DFT results

Compound	Symmetry	Case	Theory	Remark	Result	expt.
WZ aluminum arsenide	-	Ge substitutional on Al (Ge_Al), 1 in 24	DFT-r2SCAN	doubtful: it includes the strain energy of another functional's geometry	substitution energy 2.14 eV	-
MgZn3O4	Pm-3m	P substituting for O (next to 2 Mg and 4 Zn), 1 in 16	LDA (VWN)	doubtful	net spin moment of the cell 0.003 μB; largest spin moment on one atom 0.001 μB	-
RuCuAl4	P4/mmm	neutral Cu-on-Al antisite, 24-atom cell	optB88-vdW	-	density of states within about 0.4 eV of the Fermi level 0.380 states/eV per atom	-
hexagonal chromium disilicide	-	(0001)-oriented surface, 4.2 Å film	DFT-PBEsol	doubtful	work function 4.30 eV	CrSi2 (C40, P6222): work function = 3.9 eV
InGaSb2	P3m1	(11-20) surface, 4.4 Å film	DFT-PBEsol	-	mean distance to the nearest neighbour 2.647 Å; distance between the film's outermost nuclei 3.022 Å; shortest distance between two atoms 2.604 Å	-
tetragonal sodium tetraselenophosphate	P-421c	-	DFT-PBEsol	-	volume 23.7 Å³/atom	-
monoclinic ordered GaTe0.5Se0.5	Cm	2D sheet, 3 layers	r2SCAN+D3(BJ)	doubtful	ionization energy 4.68 eV	-
monoclinic CoLiF4	P21/c	neutral missing Li atom (V_Li), 36-atom cell	PBE0	not the ground state	calculated widest gap near the Fermi level 2.372 eV; calculated gap between filled and empty levels 2.372 eV; net spin moment of the cell 15 μB; largest spin moment on one atom 3.093 μB	-
KRbSr2Cl6	Cmmm	-	HSE06@PBE	-	calculated band gap 6.11 eV	-
cubic strontium titanate	-	Sn substitutional on Ti (Sn_Ti), 1 in 8	DFT-PBE	-	lattice constant a 3.963 Å; mean distance from the doped site to its 6 nearest neighbours 2.039 Å; change in volume per atom 1.703 %	-
monoclinic TiHfGe2Si2	C2	-	PET-MAD-S 1.6 (machine-learned potential)	-	bulk modulus 116 GPa	-
cubic germanium nitride	I-43d	-	DFT-PBEsol	-	highest zone-centre vibration of the computed cell 834.2 cm⁻¹	-
monoclinic Cu3RbS2	C2/m	-	DFT-PBEsol	-	mean distance from Rb to its 17 nearest neighbours 3.570 Å	-
scheelite-type silver perrhenate	-	(001)-oriented surface, 5.8 Å film	BLYP	-	ionization energy 7.35 eV	-
ThCr2Si2-type Pd2LaAs2	-	(100)-oriented surface, 12.7 Å film	DFT-PBE	doubtful: it includes the strain energy of another functional's geometry	surface energy 0.98 J/m2	-
orthorhombic Ba2OI2	Ibam	-	HSE06@PBE	-	calculated widest gap near the Fermi level 4.282 eV; calculated gap between filled and empty levels 4.282 eV	-
monoclinic Zn5HgSe6	Pm	neutral missing Se atom (V_Se) (site 2 of 6), 24-atom cell, from the pure elements	DFT-r2SCAN	-	defect formation energy 3.99 eV	-
trigonal AlGaInP3	P3m1	-	DFT-r2SCAN	-	calculated widest gap near the Fermi level 1.553 eV; calculated gap between filled and empty levels 1.553 eV	-
tetragonal NiPdRuSi6	I4mm	(100)-oriented surface, 3.9 Å film	DFT-PBEsol	-	work function 4.50 eV	-
hexagonal ZnPd2La	P63/mmc	-	MACE-MPA-0 (machine-learned potential)	-	volume 20.9 Å³/atom	-
orthorhombic CdZn2S3	Cmc21	(100)-oriented surface, 17.8 Å film	DFT-PBEsol	-	ionization energy 6.23 eV	-
monoclinic Al8Te3Se3S2	Pm	-	PBE+D3(BJ)	-	hole mass (harmonic mean over directions) 0.332 m_e	-
monoclinic Re4Y2Si2BC	C2/m	-	r2SCAN+rVV10	doubtful: it includes the strain energy of another functional's geometry	energy of mixing from YRe2SiC and YRe2SiB in the Cmcm structure -15.28 meV/atom	-
orthorhombic TiZrHf2O8	Cmm2	(010)-oriented surface, 6.8 Å film	DFT-PBE	-	surface energy 0.59 J/m2	-